Calculated properties

r2SCAN predicts that cubic YOF in F-43m, no. 216 (temp. 300 K) has a frequency below which heat is carried in 100 nm grains (50%) of 148 cm-1 and a frequency below which heat is carried in 100 nm grains (90%) of 328 cm-1. r2SCAN+U gives trigonal NiMg2O3 in P-3m1, no. 164 (temp. 300 K) a frequency below which heat is carried in 100 nm grains (50%) of 208 cm-1 and a frequency below which heat is carried in 100 nm grains (90%) of 403 cm-1. r2SCAN predicts that Ca2Mg(PO4)2·2H2O in P-1 (at 300 K) has a frequency below which heat is carried in 100 nm grains (50%) of 97 cm-1 and a frequency below which heat is carried in 100 nm grains (90%) of 232 cm-1. r2SCAN+U predicts that monoclinic CrAgO2 in P2/c, no. 13 (temp. 600 K) has a frequency below which heat is carried in 100 nm grains (50%) of 160 cm-1 and a frequency below which heat is carried in 100 nm grains (90%) of 331 cm-1. r2SCAN+U+rVV10 predicts that tetragonal FeSr2O3Br in P4/nmm, no. 129 (temp. 300 K) has a frequency below which heat is carried in 100 nm grains (50%) of 77 cm-1 and a frequency below which heat is carried in 100 nm grains (90%) of 328 cm-1. r2SCAN+rVV10 gives orthorhombic SiS in Cmc21, no. 36 (temp. 600 K) a frequency below which heat is carried in 100 nm grains (50%) of 133 cm-1 and a frequency below which heat is carried in 100 nm grains (90%) of 295 cm-1. r2SCAN+U predicts that monoclinic PdNiAg2O4 in P2/m, no. 10 (temp. 600 K) has a frequency below which heat is carried in 100 nm grains (50%) of 132 cm-1 and a frequency below which heat is carried in 100 nm grains (90%) of 252 cm-1. r2SCAN+U predicts that monoclinic V2Gd5O12 in C2, no. 5 (temp. 300 K) has a frequency below which heat is carried in 100 nm grains (50%) of 69 cm-1 and a frequency below which heat is carried in 100 nm grains (90%) of 189 cm-1. r2SCAN+rVV10 predicts that hexagonal Zn2Ba2Sb2O in P63/mmc, no. 194 (temp. 600 K) has a frequency below which heat is carried in 100 nm grains (50%) of 57 cm-1 and a frequency below which heat is carried in 100 nm grains (90%) of 115 cm-1. r2SCAN gives monoclinic In3YS6 in P21/m, no. 11 (temp. 300 K) a frequency below which heat is carried in 100 nm grains (50%) of 47 cm-1 and a frequency below which heat is carried in 100 nm grains (90%) of 150 cm-1. r2SCAN+rVV10 predicts that monoclinic Ba6Te3Se2S in C2/m, no. 12 (temp. 600 K) has a frequency below which heat is carried in 100 nm grains (50%) of 44 cm-1 and a frequency below which heat is carried in 100 nm grains (90%) of 84 cm-1. r2SCAN+U gives cubic FeBa2SbO6 in Fm-3m, no. 225 (temp. 600 K) a frequency below which heat is carried in 100 nm grains (50%) of 90 cm-1 and a frequency below which heat is carried in 100 nm grains (90%) of 298 cm-1.